* Re2B3 (P63/mmc, hexagonal): a search for other structures (r2SCAN, from learned potentials' guesses) energy of the lowest-lying other polymorph found by crystal structure prediction with respect to the given structure 43 meV atom⁻¹
* LiCa3ErO5 (C2, monoclinic): a search for other structures (r2SCAN, from learned potentials' guesses) energy of the lowest-lying other polymorph found by crystal structure prediction with respect to the given structure -8 meV atom⁻¹